Simulation summary

Q: What does PBEsol give for GeHgS2 [P-3m1]?
A: The C44 is 2.21 GPa and the Hill-averaged Poisson ratio is 0.340.

Task: estimate the MACE-MPA-0 (machine-learned potential) result for BAl₄Sb₅ [I4̄].
Answer: C44 31.37 GPa, Hill-averaged Poisson ratio 0.319, Vickers hardness (empirical model) 3.595 GPa, longitudinal sound velocity vl (polycrystalline) 4.508 km/s, polycrystalline shear wave velocity 2.325 km/s and Debye temperature from elastic constants 257.0 K

Q: What does SevenNet-0 (machine-learned potential) give for MgAl₂GeN₄ [I4̄2m]?
A: The C44 is 131.3 GPa, the Hill-averaged Poisson ratio is 0.279, the longitudinal sound velocity vl (polycrystalline) is 8.710 km/s, the polycrystalline shear wave velocity is 4.822 km/s and the Debye temperature from elastic constants is 712.5 K.

Q: What does rigid-ion Morse (force field) give for the strontium calcium oxide Sr₄CaO₅ [I4/m]?
A: The C44 is 30.85 GPa, the Hill-averaged Poisson ratio is 0.268, the longitudinal sound velocity vl (polycrystalline) is 5.446 km/s, the polycrystalline shear wave velocity is 3.064 km/s and the Debye temperature from elastic constants is 400.2 K.

Q: What does rigid-ion Morse (force field) give for the strontium magnesium oxide SrMgO₂ [P4/mmm]?
A: The C44 is 43.10 GPa, the Hill-averaged Poisson ratio is 0.259, the longitudinal sound velocity vl (polycrystalline) is 6.285 km/s, the polycrystalline shear wave velocity is 3.586 km/s and the Debye temperature from elastic constants is 492.5 K.

Q: What does PET-MAD-S 1.6 (machine-learned potential) give for TiWCAs [P6₃mc]?
A: The C44 is 149.8 GPa, the Hill-averaged Poisson ratio is 0.268, the longitudinal sound velocity vl (polycrystalline) is 5.893 km/s, the polycrystalline shear wave velocity is 3.320 km/s and the Debye temperature from elastic constants is 465.8 K.

Task: estimate the PET-OMat-S (machine-learned potential) result for Ga5P4Sb [I-4m2].
Answer: C44 51.60 GPa, Hill-averaged Poisson ratio 0.245, Vickers hardness (empirical model) 6.138 GPa, longitudinal sound velocity vl (polycrystalline) 5.244 km/s, polycrystalline shear wave velocity 3.046 km/s and Debye temperature from elastic constants 356.3 K

Q: What does PET-MAD-S 1.6 (machine-learned potential) give for Al₄PBiSb₂ [R3m]?
A: The C44 is 28.38 GPa, the Hill-averaged Poisson ratio is 0.264, the longitudinal sound velocity vl (polycrystalline) is 4.642 km/s, the polycrystalline shear wave velocity is 2.628 km/s and the Debye temperature from elastic constants is 287.3 K.